## triclinic PbMg15Ta8N24 (P1)
HSE06 with spin-orbit coupling results
share of Rashba's pattern in the conduction edge's spins in HSE06: 12 %
share of the conduction edge's spins on one axis in HSE06: 98 %
overall share of the conduction edge's spins on one axis in HSE06: 87 %
valley splitting of the valence edge in HSE06: 0.000 meV
excess of the least direct gap over the band gap with spin-orbit coupling in HSE06: 0.05 eV

## orthorhombic InF (Pbcm)
HSE06 with spin-orbit coupling results
share of Rashba's pattern in the conduction edge's spins in HSE06: 0.00 %
valley splitting of the valence edge in HSE06: 0.000 meV
excess of the least direct gap over the band gap with spin-orbit coupling in HSE06: 0.40 eV